DFT results

GaEt3 adsorbed on fluorinated rutile SnO2(110), with 4.7 terminal F and 4.7 bridging F per nm², 0.78 intact molecules per nm² by r2SCAN+rVV10 (remark: the gap nearly closes, so it's sensitive to the cell and method; at best metastable, as a reacted form is lower in r2SCAN+rVV10) -> shortest bond from adsorbate Ga to surface F 2.00 Å, largest change in d(Ga–C) from the free to the adsorbed molecule 0.341 Å, largest C-C bond length change, adsorbed minus free molecule -0.048 Å